First-principles data

Calculations on an O atom (bonded to 3 In and 1 Ga; 3.07 Å from the defect) at an O vacancy holding two H (charge 0; as one H on metal and a hydroxyl; the missing O was bonded to 3 In; nearest metals In at 2.0 Å, In at 2.2 Å, In at 2.3 Å, Zn at 3.0 Å and In at 3.2 Å) in a-InGaZnO4 with r2SCAN (remark: such values missed their lab check; a learned potential made the glass; includes a lasting rearrangement of the glass) yield a nuclear quadrupole coupling constant C_Q of ¹⁷O of 2.86 MHz and an asymmetry parameter of the nuclear quadrupole interaction of 0.43.

With TASK, we obtain for interstitial O in the near-interface region of the HfO2/GaN(0001) system (5.4 Å into the GaN from interface 2, the N face, (000-1), of GaN against HfO2, bonded to 4 Ga at charge +2, bonded to 2 Ga + 1 N at charge 0) (remark: one site in one model; shallow levels aren't counted; includes a wider rearrangement of the stack; the defect moves or rebonds away from this site) an equilibrium charge state with EF = E_VBM of GaN of 2 e and a stable charge state at the CBM of GaN of 0.00 e.